Calculated properties

| Compound | Space group | System | Functional | Remark | Result | lab value |
|---|---|---|---|---|---|---|
| cubic MgCu$_4$Tl | F$\bar{4}$3m, cubic | - | rVV10 | - | density of states within about 0.2 eV of the Fermi level 0.452 states/eV per atom | - |
| trigonal ZrGe$_2$O$_6$ | P$\bar{3}$1m, trigonal | [11$\bar{2}$0], [0001] shear strain component = +2.25% | PBEsol | - | energy relative to the unstrained cell 2.398 meV/atom; shear stress 3.269 GPa | - |
| Mg2CoCu3 | R-3m | - | PET-OMat-S (machine-learned potential) | - | bulk modulus 98 GPa | - |
| tetragonal HfZrMoCo | P4mm, tetragonal | - | MS-B86bl | - | formation energy -0.21 eV per atom | - |
| orthorhombic PbZn$_3$Se$_2$Te$_2$ | Amm2, orthorhombic | - | DD-RSH-CAM | - | theoretical smallest direct gap 2.277 eV | - |
| tetragonal Be$_2$ZnSe$_2$Te | I$\bar{4}$m2, tetragonal | - | LMBJ | - | hole mass (harmonic mean over directions) 0.395 m_e | - |
| Pb2Ge3C | Cm | at 2 GPa | r2SCAN+rVV10+SOC | - | density of states within about 0.2 eV of the Fermi level 0.097 states/eV per atom | - |
| TiSnPtSe6 | P3m1 | +2.4% biaxial strain in the (0001) plane | rVV10 | - | lowest optical phonon at the zone centre (negative if imaginary) 22.79 cm⁻¹ | - |
| SrMgF4 | I41/a | - | r2SCAN | - | mean electron effective mass 0.53 electron masses | - |
| rhombohedral CdBe$_3$STe$_3$ | R3m, rhombohedral | - | r2SCAN | - | density 4.951 g/cm³; mean distance to the nearest neighbour 2.350 Å; lattice constant a 8.032 Å; lattice constant c 9.984 Å; mean distance from the Be site to its 4 nearest neighbours 2.417 Å | - |
| ilmenite-type lithium metaniobate | R$\bar{3}$, rhombohedral | biaxial ε$_∥$ = +1%, (0001) plane | r2SCAN+D3(BJ)-ATM | - | lowest optical phonon at the zone centre (negative if imaginary) 174.3 cm⁻¹; mean electronic relative permittivity 4.175; long-wavelength refractive index (mean over directions) 2.043; birefringence (extraordinary less ordinary index) -0.393 | unstrained LiNbO3 (R3c): electronic permittivity = 4.5 (single crystal, at 1060 nm, square of refractive index at 1.06 um), refractive index = 2.29 (at 600 nm), size of the birefringence = 0.0898 (single crystal, at 650 nm) |
| monoclinic Pb$_2$HgSeS$_2$ | C2/c, monoclinic | - | vdW-DF3-opt1 | doubtful: the gap is so narrow that the bands may be crossed or inverted | theoretical band gap 0.08 eV | - |
| tetragonal ZrRuRh$_2$B | P4/mmm, tetragonal | - | r2SCAN | - | resistivity at 300 K 36.4 μΩ cm | - |
| trigonal ZrTi$_2$Se$_6$ | P$\bar{3}$m1, trigonal | - | r2SCAN+D3(BJ) | - | volume 23.0 Å³ per atom | - |
| orthorhombic Zr$_3$NiO | Cmcm, orthorhombic | biaxial ε$_∥$ = +0.75%, (010) plane | r2SCAN+rVV10 | - | density of states within about 0.2 eV of the Fermi level 0.653 states/eV per atom; energy relative to the unstrained cell 1.715 meV/atom; mean in-plane stress, positive in tension 2.228 GPa | - |
| rhombohedral Ga$_4$C$_3$ | R$\bar{3}$m, rhombohedral | - | PBEsol | doubtful: the gap is so narrow that the bands may be inverted | mean electron effective mass 0.21 electron masses | - |